Simulation summary

## Te4O11F2 in #15
r²SCAN results
E_f: -1.10 eV/atom

## calcite-type VBO3
r2SCAN+U results
E_f: -2.64 eV/atom

## B2O3 in R3m
r²SCAN results
E_f: -2.49 eV/atom
measured: B2O3 (phase not stated): formation enthalpy -1271.9 kJ/mol (single crystal, 298.15 K, fluorine combustion calorimetry)

## BiRhCe in #62
r²SCAN results
E_f: -0.83 eV/atom

## Sn2Hf2S5 in #12
r2SCAN+rVV10 results
E_f: -1.21 eV/atom

## VCa4O5 in #166
r2SCAN+U results
E_f: -3.04 eV/atom

## MnLi2F6 in #180
r²SCAN results
E_f: -2.84 eV/atom

## Fe3KO6 in #12
r2SCAN+U results
E_f: -1.48 eV/atom

## CrVAs2 in #123
r²SCAN results
E_f: -0.35 eV/atom

## Li2CoO4 in #164
r2SCAN+U results
E_f: -1.42 eV/atom

## Na7O2Cl3 in #139
r²SCAN results
E_f: -1.72 eV/atom

## Fe2Ca3O5Cl2 in #139
r2SCAN+U results
E_f: -2.50 eV/atom